Computed values

With DD-PBE0, we obtain for Zr substituting for Hf at the (011) twin boundary in monoclinic HfO2 (charge 0, one solute atom per 1.13 nm²) (remark: not checked against measurements) a segregation energy from a substitutional site in bulk HfO2 (negative if bound) (most stable site) of -0.06 eV.